Calculated properties

Calculations on OSe2W (space group P4/nbm, no. 125) with HSE06 hybrid DFT yield a calculated band-gap energy of 0.97 eV. With HSE06 hybrid DFT, we obtain for KTbF4 (space group I41/amd) (remark: 4f levels left out) a calculated band-gap energy of 9.33 eV. Calculations on Cl6K2Si (space group Fm-3m, no. 225) with evGW0 yield a calculated band-gap energy of 6.48 eV. With r2SCAN meta-GGA, we obtain for NpOSb (space group P4/nmm, no. 129) a calculated band-gap energy of 0.00 eV. With DFT (PBE), we obtain for BiO6Sr2Ta (space group R3, no. 146) a calculated band-gap energy of 3.07 eV. With r2SCAN meta-GGA, we obtain for Sm2O2(SO4) (space group C2/c) (remark: 4f levels left out) a calculated band-gap energy of 5.83 eV. With HSE06 hybrid DFT, we obtain for K4NaAlO4 (space group Pban) a calculated band-gap energy of 3.91 eV. Calculations on wulfenite (MoO4Pb) (space group I41/a, no. 88) with HSE06 hybrid DFT yield a calculated band-gap energy of 3.61 eV.